First-principles data

formula & symmetry & case & theory & remark & result \\
\hline
W(110) with 0.9 Cl per nm² on its terrace & - & etch step *WOCl + *Cl → WOCl2(g) (the W is an adatom, and takes Cl from the terrace), 1.13 nm² cell & RPBE//r2SCAN+rVV10 & not checked against measurements & surface reaction energy before product desorption 0.72 eV; ΔE$_{rxn}$ with the product adsorbed in its lowest-energy form found 0.71 eV \\
gas-phase dissociative electron attachment e⁻ + TeEtF → TeF⁻ + C2H5 & - & - & PBE0-D3(BJ)//ωB97X-D3(BJ) & not checked against measurements & thermodynamic energy threshold E$_{thr}$ at 0 K 0.12 eV \\
aqueous-phase HCl attack that cleaves the Sn–O bond of the Sn-silicate model cluster Sn(OH)$_{3}$-OSi(OH)$_{3}$ & - & route starting with metal binding of the new group, in 1 M pre-associated etchant with 3 extra explicit solvent waters & PBE0-D3(BJ)/SMD//B3LYP-D4 & this method missed its lab check; the metal has fewer neighbors than in many solids, so may react far more easily than its film; the metal may hold too few waters; ωB97M-V's barriers on metals are below measured ones; forms with a further bridge, which can be much lower, were left out & ΔG‡ at 25 °C (maximum rise in G from the reactants or any prior minimum) 43.6 kJ/mol; base-10 logarithm of the per-bond Eyring rate in s⁻¹ at 25 °C and a pre-associated etchant concentration of 1 mol L⁻¹ 5.1 \\
gallium phosphide & P6$_{3}$mc & inversion boundary (IDB* model) with (11-20) boundary plane & r²SCAN & - & excess volume per unit fault area, ΔV/A 0.086 Å \\
OCHCHCO adsorbed on Co(0001) & - & - & rev-vdW-DF2 & - & minimum bond length from adsorbed-species oxygen to surface cobalt 1.98 Å; minimum bond length from adsorbed-species carbon to surface cobalt 1.86 Å; r(O–C) within the adsorbate 1.34 Å; max. C-C bond length (adsorbate) 1.43 Å; r(C–H) within the adsorbate 1.10 Å \\
gaseous Co(EtCp)2 & - & name: bis(ethylcyclopentadienyl)cobalt & PBE0-D3(BJ)//ωB97X-D3(BJ) & - & electronic energy of the S = 3/2 state relative to the S = 1/2 state 0.22 eV \\
Si at the Σ11 (113)[1-10] symmetric tilt grain boundary in fcc Ir & - & most stable interstitial site, one solute atom per 0.86 nm² & r²SCAN & this method missed its lab check & E$_{seg}$ relative to a substitutional site in bulk Ir (negative if bound) 1.20 eV \\
α-cristobalite SiO$_{2}$(101) with 4.9 Q³ silanols/nm² & - & surface O atom (bonded to Si, and to Si of the adsorbate; level with the adsorbate-free surface's top heavy atom) beside the adsorbed product of the step O-SiMe2(NMe2)* + H2O2 → O-SiMe2(OOH)* + HNMe2 (earlier: SiMe2(NMe2)2 binds at O-H and loses NMe2 as HNMe2), 0.61 nm⁻² coverage & r2SCAN+rVV10 & the product may have lower forms & O–Si bond length 1.60 Å; r(O_surf–Si_ads) 1.63 Å \\
reaction CCHC* → CHC* + C* on Si-terminated HfSi(210) (axes b < c < a) & - & - & r2SCAN+rVV10//rev-vdW-DF2 & not checked against measurements; the surface itself rearranges & ΔE$_{rxn}$ (species adsorbed separately) 1.14 eV \\
HCl* + O* → OH* + Cl* step on the Al/Sc-terminated (111) facet of Al$_{3}$Sc & - & - & rev-vdW-DF2 & not checked against measurements & ΔE$_{rxn}$ (species adsorbed separately) -0.70 eV \\
In$_{2}$Ir & Fddd & r2SCAN-relaxed structure, a < b < c & LAK & - & average Fermi velocity 6.14 ×10⁵ m/s \\
gaseous Ga(iPr) & - & name: isopropylgallium & binary-encounter-Bethe (BEB) theory on Hartree-Fock orbitals with an ωB97M-V threshold & not checked against measurements & electron-impact total ionization cross section (TICS) at 8 eV 0.202 Å²; electron-impact total ionization cross section (TICS) at 10 eV 0.842 Å²; electron-impact total ionization cross section (TICS) at 12 eV 1.39 Å²; electron-impact total ionization cross section (TICS) at 15 eV 2.65 Å²; electron-impact total ionization cross section (TICS) at 20 eV 5.25 Å²; electron-impact total ionization cross section (TICS) at 30 eV 8.77 Å² \\
EtSH adsorbed on bare C54-TiSi2(001) & - & associative (non-dissociative) adsorption at 0.64 nm⁻² & r2SCAN+rVV10 & the thin slab distorts; the surface is metastable, as it has a lower form & energy cost of deforming the surface to its adsorbed geometry 0.04 eV; ΔE$_{def}$ of the adsorbate 0.01 eV; interaction energy of the deformed adsorbate and surface -1.26 eV; non-local van der Waals contribution to the adsorption energy -0.26 eV \\
low-density amorphous InGaZnO$_{4}$ (5.53 g/cm³) & - & Ga atom (bonded to 4 O at 1.78 to 1.97 Å), no defects, quench #8 & LAK on r2SCAN geometries & such values missed their lab check; a learned potential made the glass; the sign means little, as η is near 1 & C_Q(⁷¹Ga) -21.5 MHz \\
reaction Co(acac)* + H* → Co* + Hacac* on Al/Co-terminated CoAl(110) & - & Hacac: acetylacetone (enol), acac: acetylacetonate & optB88-vdW//rev-vdW-DF2 & the same calculation in rev-vdW-DF2 missed its lab check; the program warned about an electronic state; only an estimate, as no saddle converged & activation energy E$_{a}$ (reference: reactants adsorbed separately) 2.23 eV \\
AlH$_{2}$Br on the (110) surface of molybdenum & - & - & r2SCAN+rVV10//rev-vdW-DF2 & the same calculation in rev-vdW-DF2 missed its lab check on binding energies; some starts fell apart, so it may be short-lived & Gibbs free energy change on adsorption (harmonic) at 200 °C and 10 Pa -2.21 eV; Gibbs free energy change on adsorption (harmonic) at 300 °C and 10 Pa -1.95 eV; Gibbs free energy change on adsorption (harmonic) at 400 °C and 10 Pa -1.70 eV \\
SrZrO$_{3}$ perovskite & - & orthorhombic Pnma film, (001) epitaxy, isotropic in-plane strain +2%, pseudocubic axes b ≥ a & LDA & the same calculation in r2SCAN+rVV10 missed its lab check; r2SCAN+rVV10 missed a lab check of how strain shifts anatase's soft mode & polar soft-mode frequency ω$_{SM}$ along a 129 1/cm; frequency of the b-polarised soft phonon 129 1/cm; soft-mode frequency (E ∥ c) 113 1/cm; Δε$_{soft}$/ε$_{ion}$ along a 0.29; relative contribution of the soft mode to the lattice dielectric constant along b 0.29; soft-mode fraction of the ionic dielectric constant along c 0.13 \\
amorphous Ga-Zn oxide (Ga:Zn = 1:1) & - & Ga atom (bonded to 4 O; 3.67 Å from the defect) at an O vacancy (charge +2; the missing O was bonded to 1 Ga and 3 Zn; nearest metals Ga at 2.1 Å, Zn at 2.2 Å, Zn at 2.2 Å, Zn at 2.2 Å and Ga at 3.0 Å) & HSE06 on r2SCAN geometries & such values missed their lab check; a learned potential made the glass; includes a lasting rearrangement of the glass & C_Q(⁷¹Ga) 22.4 MHz \\
hcp Ru(0001) / 4 atomic planes of bcc Ta(110) / CsCl-type NiAl(110) junction & - & written from the bottom layer up, lattice-matched with 15:12:8 surface cells, strains up to 2.5%, close-packed rows misoriented by 4° at the lower interface and 4° at the upper & r²SCAN & an idealized interface & Bader charge per area on the lower Ru (positive = electron loss) -5.2 e/nm²; net Bader charge per unit area of the Ta 7.4 e/nm²; net areal Bader charge of the upper NiAl layer -2.2 e/nm² \\
SiF$_{3}$* → SiF$_{2}$* + F* step on ruthenium/silicon-terminated CsCl-type RuSi(110) & - & - & optB88-vdW//rev-vdW-DF2 & not checked against measurements & ΔE$_{rxn}$ (species adsorbed separately) 0.55 eV \\
C segregated at the Σ5 (310)[001] symmetric tilt grain boundary in fcc Rh & - & solute coverage of one atom per 0.91 nm² & RPBE & only its sign in r2SCAN was checked against measurements & Rice-Wang change in work of separation per solute atom, solute left in its as-cleaved position (negative if embrittling) -0.48 eV \\
L21 CuRh$_{2}$Sn & - & - & PBEsol & not checked against measurements & S$_{F}$, summed over both spins 22.7 Å⁻²; average Fermi velocity 6.88 ×10⁵ m/s; Fermi-level DOS per atom 0.414 states/(eV atom) \\
molybdenite (molybdenum disulfide) & P6$_{3}$/mmc & H interstitial defect complexed with substitutional O on the S site (H$_\text{i}$–O$_\text{S}$), 2H polytype, at the measured lattice, charge +1, atom: Mo with 1 O at 2.17 Å and 5 S at 2.39 to 2.40 Å, 2.2 Å from the defect & r²SCAN & - & Mo Bader charge q (ground state) 1.33 e; change in Mo Bader charge relative to the perfect crystal 0.07 e \\
carbon & Fd-3m & Cu in an interstitial site at the coherent twin boundary with (111) twin plane, net charge +1 e & HSE06 on r2SCAN geometries & not checked against measurements & E$_{seg}$ at the most favorable fault site, negative for attraction to the fault -1.259 eV \\
Ru adatom on pseudomorphic 2 ML Ni/Cu(100) & - & - & RPBE & the same calculation in r2SCAN+rVV10 missed its lab check on metal adatoms; the added element's arrangement is assumed & adatom adsorption energy E$_{ads}$ (gas-phase atom as zero, negative if bound) -4.577 eV \\
gas-phase reaction [W(OH)5]2 → 2 W(OH)5 & - & - & PBE0-D3(BJ) & not checked against measurements; a ground state's spin is unsure & dissociation enthalpy (T = 298 K) 92.4 kJ/mol; entropy of reaction at 298 K and 1 bar 215 J/(mol K) \\
reaction of H$_{2}$O$_{2}$ with GeH$_{2}$F(SiH$_{3}$) in water to give H$_{2}$O and GeHF(OH)(SiH$_{3}$) & - & 1 M undissociated species in pure water, implicit solvent only & PBE0-D3(BJ)/SMD//B3LYP-D4 & checked against only a few measurements & Gibbs free energy change for the reaction at 25 °C -373.0 kJ/mol \\
gaseous PhNHMe & - & name: N-methylaniline & binary-encounter-Bethe (BEB) theory on Hartree-Fock orbitals with an ωB97M-V threshold & not checked against measurements & electron energy at the ionization cross section maximum 74 eV \\
ruthenium aluminide & Pm-3m & Ar interstitial defect (Ar$_\text{i}$), argon pressure of 1 bar, provided no compound is formed & RPBE on rescaled r2SCAN geometries & not checked against measurements; the small cell strains the interstitial, raising its energy & log10 of the argon solubility (atoms per host atom) at 100 °C -163.5; log10 of the argon solubility (atoms per host atom) at 400 °C -93.4; log10 of the argon solubility (atoms per host atom) at 800 °C -60.9 \\
dmap adsorbed on Ni(111) & - & dmap: 1-dimethylamino-2-propoxide & r2SCAN+rVV10//rev-vdW-DF2 & the same calculation in rev-vdW-DF2 missed its lab check & formation energy referenced to gas-phase CH$_{4}$, H$_{2}$O, NH$_{3}$ and H$_{2}$ 3.11 eV \\
reactant complex of the gas-phase oxidative addition Rh(EtCp) + NH3 → RhH(EtCp)(NH2) & - & triplet state & PBE0-D3(BJ)//ωB97X-D3(BJ) & not checked against measurements & 298 K enthalpy referenced to the isolated reactants -105.5 kJ/mol \\
alpha-Al2O3 & R-3c & Se on O's site, net spin 1 μB at charge +3 and 0 μB at charge +2, in a metastable form at charge +3 and +2 & HISS & one charge is never the lowest (negative U); such values missed their lab check & E$_{em}$^vert (e⁻ capture, initial q = +3) 3.90 eV; vertical optical transition energy for electron ionization at q = +2 8.53 eV; vertical transition energy for radiative hole capture, initial charge state +2 0.92 eV; vertical optical ionization energy, hole to the valence band, initial charge state +3 5.54 eV \\